Computed values

Within PBEsol, URhIn (P-62m) (+1.5% isotropic strain within the (0001) plane) is found to have a density of states within about 0.2 eV of the Fermi level of 2.163 states/eV per atom, a spin polarisation near the Fermi level of 58.11 %, a largest spin moment on one atom of 1.683 μB, an energy relative to the unstrained cell of 2.773 meV/atom and a mean in-plane stress, positive in tension of 0.989 GPa.
BaPbTa2O6 (P4/mmm) (+1% isotropic strain within the (001) plane) was studied in WC, where its density of states within about 0.2 eV of the Fermi level equals 0.348 states/eV per atom.
Within HISS, PtPd2Zn6 (C2/m) ((001) biaxial strain, ε∥ = -2.25%, ε⊥ = 0) is found to have a density of states within about 0.2 eV of the Fermi level of 0.196 states/eV per atom, an energy relative to the unstrained cell of 14.33 meV/atom and a mean in-plane stress, positive in tension of -7.615 GPa.
Within r2SCAN, HfCrPt6 (P4/mmm) is found to have a density of states within about 0.2 eV of the Fermi level of 0.855 states/eV per atom, a spin polarisation near the Fermi level of 37.84 % and a largest spin moment on one atom of 3.451 μB.